Simulation summary

At the DFT (r2SCAN) level, Fe2 Ti3 Zn1 (P4/mmm) shows an incompressibility of 119 GPa. At the r2SCAN+rVV10 level, Br6 Hg1 Ru1 (C2/m) shows a Hg 5d orbital occupancy per atom of 10, an occupied Hg 5d band centre relative to the VBM of -6.03 eV, a Ru 4d orbital occupancy per atom of 6.5, an occupied Ru 4d band centre relative to the VBM of -2.84 eV, a Br 4p orbital occupancy per atom of 5.3 and an occupied Br 4p band centre relative to the VBM of -2.14 eV. At the DFT (r2SCAN) level, C4 S8 Ta8 V1 (R-3m) shows an average volume per atom of 16 Å^3/atom. According to r2SCAN+U, F6 La1 Mo1 (C2/m) has a spin splitting between the valence band edges of 2.87 eV and an onset of opposite-spin states above the bottom of the conduction band of 0.00 eV.